r²SCAN on HSE06 geometries gives C on N's site next to C on N's site in BN in F-43m (charge +1, spin 1/2, about C2v symmetry, nucleus: B with 4 N at 1.56 to 1.57 Å, 2.82 Å from the atom with the most spin) (remark: in a test radical the isotropic part was over 25% off the all-electron value) a ¹¹B isotropic HFCC of -3.90 MHz and an axial part b of the boron-11 hyperfine tensor (where A∥ = a + 2b) of -0.32 MHz. r²SCAN+rVV10 gives the InP(110) surface carrying 2.7 adsorbed chlorine atoms per nm², with no adsorbates beforehand (lateral cell area of 1.47 nm²) (remark: a rebuilt layer, which a real surface needn't reach; this method missed its lab check on level shifts) a HOMO level of the slab's upper half relative to vacuum of -6.28 eV and a lowest unoccupied state in the upper half of the slab, referenced to the vacuum level of -4.90 eV. r²SCAN+rVV10//rev-vdW-DF2 gives SiH2CH3 adsorbed on the Co/Si-terminated (100) surface of CoSi precovered with 0.6 iPr-dad per nm² (1.56 nm² cell, iPr-dad: 1,4-diisopropyl-1,4-diazabutadiene) (remark: the same calculation in rev-vdW-DF2 missed its lab check on clean surfaces; the energy of spin polarization is rev-vdW-DF2's; the slab's lower magnetic state isn't used; the clean surface's cell may differ in width) an adsorption energy penalty vs. the clean surface (positive = weaker binding) of -0.16 eV. B3LYP-D4/C-PCM gives H2O2/NH3 oxidation of the Ge-H bond in the SiGe cluster model GeH2(SiH3)-H, in water (one-step oxidation mechanism, with 3 additional explicit waters, etchant as a preformed complex at 1 M) (remark: this method missed its lab check; B3LYP-D4 and ωB97M-V disagree, so the saddle may be misplaced; ωB97M-V's barriers for Ge and SiGe are far above those from measured etch rates) a ΔG at 25 °C from the lower to the upper of the two points defining the ωB97M-V barrier of 124.2 kJ mol⁻¹. DFT-HSE06 predicts that a nitrogen–beryllium defect pair (NC–BeC) in C (carbon) in Fd-3m, #227 (charge 0, spin 1/2, about Cs symmetry, nucleus: C with 4 C at 1.53 to 1.56 Å, 2.42 Å from the atom with the most spin, mean of 2 alike) has a ¹³C hyperfine tensor eigenvalue with the smallest absolute value of 14.7 MHz, a ¹³C hyperfine principal value A_2 (intermediate in magnitude) of 14.8 MHz, a largest-magnitude principal value of the ¹³C hyperfine tensor of 30.8 MHz and a core-polarization contribution to the ¹³C isotropic hyperfine coupling constant of -5.41 MHz. r²SCAN+rVV10//rev-vdW-DF2 gives the reaction H2* → 2 H* on Al-terminated Al3Ti(110) precovered with 8.6 I per nm² (simulation cell of 1.4 nm² in the surface plane) (remark: not checked against measurements; the surface itself rearranges; the layer rearranges into a lower form than its reference; an adsorbed state may be short-lived; the layer has a lower arrangement that the search missed; the search may have missed a lower arrangement of the layer; may include a further rebuilding of the surface) a ΔE_rxn (species adsorbed separately) of -0.62 eV. r²SCAN ΔSCF on r²SCAN+rVV10 geometries predicts that a surface O atom (bonded to H and Hf, and to Ta of the adsorbate; donating an H bond to O; 1.5 Å below the adsorbate-free surface's top heavy atom) beside intact adsorbed TaF5 on a-HfO2 (6.7 OH/nm²) (adsorption density 0.84 nm⁻²) (remark: its lab check passed, but had no case like this; one small patch, and a learned potential made the glass) has an O 1s binding energy (referenced to the vacuum level of the adsorbate-free surface, calibrated to one measured line) of 536.26 eV, an O 1s chemical shift referenced to the substrate's own O 1s line of 1.91 eV, a ΔBE_initial(O 1s) vs. substrate peak of 1.08 eV and an O 1s final-state shift vs. the substrate line of 0.83 eV. rev-vdW-DF2 gives the reaction Al(Me-amd)(C2H5)* → Al(Me-amd)* + C2H5* on Al-terminated NiAl(100) (Me-amd: N,N'-dimethylacetamidinate) (remark: this method missed its lab check; the barrier may be too low, as DFT didn't follow the whole path) an activation energy (E_a) relative to the adsorbed reactant state of 1.05 eV. HSE06 on r²SCAN geometries gives an O atom (bonded to 3 In; 2.98 Å from the defect) at an O vacancy (charge +2; the missing O was bonded to 3 In; nearest metals In at 2.3 Å, In at 2.3 Å, In at 2.4 Å, Zn at 3.1 Å and In at 3.6 Å) in a-In-Zn-O (cation ratio In:Zn = 2:1) (remark: such values missed their lab check; a learned potential made the glass) a ¹⁷O quadrupolar coupling constant C_Q of 6.11 MHz. r²SCAN+rVV10//rev-vdW-DF2 gives the reaction Zr(N(CH3)2)3(Cp)* → Zr(CH3NCH2)(N(CH3)2)2(Cp)* + H* on Si-terminated ZrSi2(021) (axes c < a < b) (remark: the same calculation in rev-vdW-DF2 missed its lab check; no saddle was found on the path) an E_max(proposed path) − E(adsorbed reactant) of 0.88 eV and a peak energy of the proposed reaction pathway with respect to the gaseous reactant of -0.63 eV. DFT-r2SCAN gives an O atom (bonded to 2 Ga and 1 Zn; 3.23 Å from the defect) at interstitial H (charge +1; as a hydroxyl; nearest metals Ga at 2.4 Å, Zn at 2.6 Å, Ga at 2.7 Å, Zn at 2.9 Å and Ga at 3.1 Å) in amorphous Ga-Zn oxide (Ga:Zn = 1:1) (remark: not checked against measurements; a learned potential made the glass; without the cell's charged background, about 0.2 eV higher per unit of positive charge; with the core hole its sign may differ) an O 1s binding energy shift in the initial-state approximation, relative to the O mean in the pristine film of 0.15 eV and an initial-state O 1s core-level binding energy shift relative to the same atom in the defect-free structure of 0.03 eV. DFT-r2SCAN predicts that a Ga atom (bonded to 4 O; 3.76 Å from the defect) at interstitial H (charge +1; as a hydroxyl; nearest metals Ga at 2.4 Å, Ga at 2.5 Å, Ga at 2.6 Å, In at 2.8 Å and Ga at 2.8 Å) in amorphous In-Ga oxide (In:Ga = 1:5) (remark: such values missed their lab check; a learned potential made the glass) has a ⁷¹Ga QCC (C_Q) of -20.2 MHz and an asymmetry parameter of the nuclear quadrupole interaction of 0.40.